First-principles data

Au₂GaMg (P6₃/mmc)
functional: TASK
remark: not checked against measurements
ballistic conductance per area (across the (0001) plane): 0.360 ×10¹⁵ S/m²
ballistic conductance per area (across the (10-10) plane): 0.611 ×10¹⁵ S/m²
ballistic conductance per area (across the (11-20) plane): 0.582 ×10¹⁵ S/m²
ballistic conductance per area (across the (10-11) plane): 0.584 ×10¹⁵ S/m²
ballistic conductance per area (mean over all planes): 0.533 ×10¹⁵ S/m²

B substitution for Si at the (011) TB of C54 TiSi₂, area per solute 1.13 nm², axis convention a < b < c
functional: RPBE
remark: not checked against measurements; the fracture surfaces are metastable
Rice-Wang change in the work of separation per solute atom (negative if embrittling) (solute at its most stable site on either fracture surface): -1.09 eV

gaseous BBr3(py)⁻, doublet, anion of: tribromo(pyridine)boron
functional: ωB97X-D3(BJ)
largest Br-B-N angle: 113 degrees

an adlayer of atomic O on Co/Si-terminated CoSi2(110), 1.21 nm² cell
functional: rev-vdW-DF2
remark: the surface itself rearranges; at best metastable in rev-vdW-DF2; may be far too high, as forms that rebuild the surface were set aside
work function (17.3 per nm²): 5.88 eV
mean Bader charge per adsorbate (17.3 per nm²): -1.56 e

O vacancy near the interface of SiO₂ on the (0001) and (000-1) faces of 4H-SiC, 2.6 Å into a-SiO₂ from interface 1, SiO₂/4H-SiC(0001) (Si face), 2 Si neighbors
functional: HSE06
remark: one site in one model; a metastable level; the carrier is trapped on other atoms nearby; this method missed its lab check
transition level above valence band of 4H-SiC (+1/0): 0.14 eV
transition level below conduction band of 4H-SiC (+1/0): 3.00 eV
transition level above valence band of amorphous SiO2 (+1/0): 2.42 eV
transition level below conduction band of amorphous SiO2 (+1/0): 5.05 eV

PPd₅Zn (P4/mmm), (101) surface orientation, in-plane transport direction orthogonal to [010], no grain boundaries, purely diffuse surface scattering
functional: r²SCAN + a Boltzmann size-effect model
remark: not checked against measurements; its bulk resistivity comes from a calculation that missed its lab check
thin-film resistivity at 295 K (5 nm thick): 26.8 μΩ cm
thin-film resistivity at 295 K (10 nm thick): 19.1 μΩ cm
thin-film resistivity at 295 K (20 nm thick): 15.0 μΩ cm

InGaZnO₄ (amorphous, low density, 5.24 g/cm³), O atom (bonded to 2 In and 1 Ga; 3.77 Å from the defect) at an O vacancy (charge 0; the missing O was bonded to 1 In, 1 Ga and 1 Zn; nearest metals In at 1.4 Å, Ga at 1.4 Å, Zn at 2.6 Å, Zn at 3.4 Å and Zn at 3.5 Å)
functional: r²SCAN
remark: such values missed their lab check; a learned potential made the glass
quadrupole coupling C_Q of ¹⁷O: 5.45 MHz
field-gradient asymmetry η: 0.68

Ni₃Si (Pm3̄m), F at a vacancy trap on the Si sublattice, F adjacent to 12 Ni
functional: RPBE on rescaled r²SCAN geometries
remark: not checked against measurements; it has a very soft mode at the vacancy, so its vibrations are rough
binding energy of interstitial F to the vacancy (positive if they attract, with zero-point energy from r2SCAN): 2.75 eV

aqueous conversion of [Ga(C6H6O7)(H2O)4]⁺ (octahedral, singlet, ligand bound by 1 alcohol O and 1 carboxyl O, protonated at carboxyl O ×2) to [Ga(C6H6O7)(H2O)3]⁺ (octahedral, singlet, ligand bound by 1 alcohol OH and 2 carboxyl O, protonated at carboxyl O and coordinated alcohol O), balanced by liquid water; ligand, in any protonation state: citrate
functional: LC-ωPBE-D3(BJ)/SMD//B3LYP-D4 with no outer waters
remark: not checked against measurements
standard Gibbs energy change at 25 °C: -4.4 kJ/mol

P21/c HfO₂ with 6.25% of the cations replaced by Sc, charge-balanced by O vacancies at 1.56% site concentration, Hf₃₀Sc₂O₆₃ SQS supercell, one configuration, matched to the polar phase's (001) plane at +2% biaxial strain, own lowest-energy orientation
functional: LDA
remark: not checked against measurements
shortest edge of the pseudocubic cell: 5.074 Å
middle edge of the pseudocubic cell: 5.076 Å
longest edge of the pseudocubic cell: 5.278 Å

Σ29 (520)[001] symmetric tilt grain boundary in rock-salt TiN
functional: r²SCAN
remark: not checked against measurements
work of separation: 2.27 J/m²

Fe_4 cluster on monolayer MoS₂, no reaction with the surface
functional: r²SCAN+rVV10
remark: this method missed its lab check; the flat form isn't level
energy of the heaped or upright form less the flat-lying form: -0.78 eV

the gas-phase abstraction MoCl4 + CH3 → MoCl3 + CH3Cl
functional: transition-state theory with Eckart tunneling on PW6B95-D3(BJ)//ωB97X-D3(BJ)
remark: not checked against measurements
log10 of the rate constant in cm³ molecule⁻¹ s⁻¹ (100 °C, high-pressure limit): -16.2
log10 of the rate constant in cm³ molecule⁻¹ s⁻¹ (200 °C, high-pressure limit): -15.4
log10 of the rate constant in cm³ molecule⁻¹ s⁻¹ (300 °C, high-pressure limit): -14.8
log10 of the rate constant in cm³ molecule⁻¹ s⁻¹ (400 °C, high-pressure limit): -14.4

C16 Al₂Cu, Co-on-Al substitution (Co_Al)
functional: r²SCAN
remark: not checked against measurements
relaxation volume: -6.0 Å³
local moment on the solute: 1.6 μB
change in the total moment from the defect: 1.6 μB
slope of the formation energy with tensile biaxial strain in the (001) plane: -12 meV/%
slope of the formation energy with tensile strain under uniaxial stress along [100]: -4 meV/%

amorphous-phase Ta₂O₅, reaction Ta-O + H2O → Ta-OH + H-O of one molecule with one Ta-O bond, representative scissile bond of 1.81 Å, attacked Ta center 5-fold coordinated by O, departing O 2-fold by Ta with a bond angle of 141°
functional: rev-vdW-DF2 on r²SCAN+rVV10 geometries
remark: the same calculation in r2SCAN+rVV10 missed its lab check on reaction energies; a learned potential made the glass; the search is unsure in glasses with a metal; the attacked bond doesn't fully break
reaction energy (from the free gas and the empty glass, negative if favourable): 0.14 eV

α-Al₂O₃ (R3̄c), Zr-on-Al substitution (Zr_Al)
functional: r²SCAN
Bader charge of the Zr atom (defect charge +1): 2.67 e
Bader charge of the Zr atom (defect charge 0): 2.14 e
Bader charge of the Zr atom (defect charge -1): 1.59 e